DFT results

1T-TiSeS (space group P3m1)
functional: r2SCAN+rVV10
plasma frequency: 1.13 eV
rms Fermi velocity: 3.00 ×10⁵ m/s
resistivity times mean free path: 137 ×10⁻¹⁶ Ω m²
lowest plasma frequency: 0.40 eV
highest plasma frequency: 1.35 eV
resistivity times mean free path along best axis: 99.7 ×10⁻¹⁶ Ω m²

monoclinic ScAu5 (space group C2/m)
functional: DFT (r2SCAN)
plasma frequency: 5.03 eV
rms Fermi velocity: 6.75 ×10⁵ m/s
resistivity times mean free path: 14.0 ×10⁻¹⁶ Ω m²
lowest plasma frequency: 4.80 eV
highest plasma frequency: 5.40 eV
resistivity times mean free path along best axis: 12.9 ×10⁻¹⁶ Ω m²